the GeH(OH)$_2$-GeH$_3$ + F⁻ reaction in water (Ge-Ge cleavage, Ge cluster model) (microsolvated by 3 extra waters, 1 mol/L etchant, associative route, not the most favorable path found) was studied in r2SCAN-D4/SMD//B3LYP-D4 (remark: this method missed its lab check; ωB97M-V's barriers for Ge and SiGe are far above those from measured etch rates), where its ΔG‡ at 25 °C (maximum rise in G from the reactants or any prior minimum) equals 104.6 kJ/mol. The initial uptake of HfCl4 after the inhibitor 3-hexyne (100 Pa; a full layer wherever it stays) on clean W(110) compared with amorphous SiO$_2$ with an OH density of 4.1 nm⁻² (precursor gas at 10 Pa) was studied in transition-state theory on optB88-vdW//r2SCAN+rVV10 (no better than guessing on published processes) (remark: r2SCAN+rVV10 missed its lab check on sticking probabilities; first steps on ideal surfaces, not a film's selectivity; one patch of a glass that a learned potential made; the limits are for a further step that takes 1 s or no time; the slab has a lower form; this approach missed its lab check on selectivity; uptake on W(110) may be too low), where its lower bound on the orders of magnitude by which uptake is faster on W(110) than on SiO$_2$ at 150 °C equals -28.8, its lower bound on the orders of magnitude by which uptake is faster on W(110) than on SiO$_2$ at 250 °C equals -26.7, its lower bound on the orders of magnitude by which uptake is faster on W(110) than on SiO$_2$ at 350 °C equals -25.2, its upper limit of log10 of the uptake rate on W(110) over that on SiO$_2$ at 150 °C equals -19.6, its upper limit of log10 of the uptake rate on W(110) over that on SiO$_2$ at 250 °C equals -16.8 and its upper limit of log10 of the uptake rate on W(110) over that on SiO$_2$ at 350 °C equals -14.9. Within RPBE//rev-vdW-DF2, SiHN(CH$_3$)$_2$* decomposition to N(CH$_3$)$_2$* + SiH* on an Si-terminated MnP-type RhSi(011) slab with axes labelled so that b < a < c is found to have a reaction barrier measured from the adsorbed reactant of 0.36 eV. Within ωB97M-V//ωB97X-D3(BJ), the gas-phase EI fragmentation ReO$_2$Cl$_3$ + e⁻ → [ReOCl$_3$]⁺ + O + 2e⁻ (remark: not checked against measurements) is found to have a thermodynamic threshold energy at 0 K of 13.22 eV.